Compound; Space group; Case; Method; ε(+1/0) − E_v [eV]; E_c − ε(+1/0) [eV]
α-Al2O3; R-3c; Ir on Al's site, net spin 1 μB at charge +1 and 0 μB at charge 0; DD-r2SCAN; 3.30; 6.85